- Si(100)-(2×1) with the dangling bond of each dimer atom saturated by H, band of the Mo-Cl stretch of Cl bonded to Mo (mixed with the motion of the slab's own bonds; one mode per cell) at the reacting site after the step Si-H* + MoCl5 → Si-MoCl4* + HCl, 1.2 nm² cell: r²SCAN+rVV10 (remark: the product may have lower forms; less sure, as it couples to atoms that were held) harmonic wavenumber 309 cm-1, harmonic wavenumber with D in place of H 308 cm-1
- beta-Si3N4 (P6_3/m, hexagonal), complex of the nitrogen vacancy and magnesium at the silicon position (V_N–Mg_Si), charge 0, spin 1/2, on the N site with 3 Si at a mean 1.73 Å, about Cs symmetry, nucleus: Si with 4 N at 1.72 to 1.76 Å, 4.75 Å from the atom with the most spin, mean of 2 alike: PBEsol on HSE06 geometries (remark: this charge is never the stable one; the isotropic part lacks core polarization) isotropic ²⁹Si hyperfine coupling a -8.02 MHz, axial ²⁹Si hyperfine coupling b (A∥ = a + 2b) -0.39 MHz
- gas-phase reaction SnH3(OtBu) → SnH2(OtBu) + H: a collision-limit estimate on ωB97M(2)//PBE0-D3(BJ) (remark: not checked against measurements) log10 of an upper bound on the high-pressure rate constant in s⁻¹ (200 °C) -17.5, log10 of an upper bound on the high-pressure rate constant in s⁻¹ (300 °C) -11.5, log10 of an upper bound on the high-pressure rate constant in s⁻¹ (400 °C) -7.3
- gas-phase reaction MoOF4 + Si(OH)2(OSiH3)2 → MoO(OSi(OH)(OSiH3)2)F3 + HF, second reactant: a molecular model of a geminal silanol; surface modeled: silica: r²SCAN-D4//ωB97X-D3(BJ) (remark: not checked against measurements; the new group bends back onto the metal, which a surface may not allow) reaction enthalpy at 298 K -5.5 kJ/mol